Calculated properties

compound & symmetry & theory & remark & enthalpy of mixing ΔH_mix from the I4/mmm end members Sr2SnO4 and Ca2SnO4 [meV atom⁻¹] \\
\hline
SrCa3Sn2O8 & Amm2 & WC & doubtful: it includes the strain energy of another functional's geometry & 6.945 \\